{"compound": "Ti3V", "system": "thin (110)-oriented layer, ~11 Å thick", "method": "PBEsol", "remark": "doubtful: the average over energy may be far from the value at the Fermi level itself, and can even change the other way", "electronic density of states near the Fermi level (within about 0.2 eV) [states/eV per atom]": 1.443}
{"compound": "Ca4PbTe5", "space_group": "I4/mmm, no. 139", "system": "(100) face, slab thickness = 9.0 Å", "method": "r²SCAN+rVV10", "E_vac − E_CBM [eV]": 3.16}